DFT results

With r²SCAN, we obtain for the (100) surface of MgCd2Hg2Te5 [Imm2] (9.2 Å film) a surface energy γ of 0.23 J/m².
With MACE-MPA-0 (machine-learned potential), we obtain for HfZrTiSiO₈ [I4̄] an elastic stiffness c11 of 331.7 GPa, an elastic stiffness c12 of 205.7 GPa, an elastic stiffness c13 of 122.5 GPa, an elastic stiffness c33 of 266.4 GPa, an elastic stiffness c44 of 22.49 GPa and a Γ-point frequency of the computational cell's topmost phonon branch of 790.5 cm⁻¹.
Calculations on the (010) facet of Ba₃Al₂GeSi [Imm2] (12.5 Å thick film) with GGA-PBEsol yield a work function Φ of 3.07 eV.
Calculations on the (010) surface of Ba3Sr2Pt [Immm] (12.3 Å film) with GGA-PBEsol yield a density of states within about 0.2 eV of the Fermi energy of 1.015 states/eV per atom.
With r2SCAN+rVV10+SOC, we obtain for Te(Se)× in ordered PbSe₀.₅Te₀.₅ [Pmmn] (vs. pure elements, 32 atoms/cell) (remark: doubtful: it includes the strain energy of another functional's geometry) an E_form of 0.30 eV.
Calculations on Br(Te) (12-fold site) in keithconnite (Pd₂₀Te₇) (substituted fraction x = 1/14) with SCAN+rVV10 yield a density of states within about 0.4 eV of the Fermi energy of 0.442 states/eV per atom.
Calculations on Moᵢ× in vanadium molybdenum chromium oxide (VMo₂CrO₆) [R3] (40-atom supercell) with LDA (remark: doubtful) yield a net spin magnetic moment per cell of 0.174 μ_B and a largest local magnetic moment (spin contribution) of 0.116 μ_B.
Calculations on the (100) facet of Cu₂GeSSe₂ [Imm2] (11.7 Å thick film) with BLYP (remark: doubtful: it includes the strain energy of another functional's geometry) yield a surface energy γ of 0.13 J/m².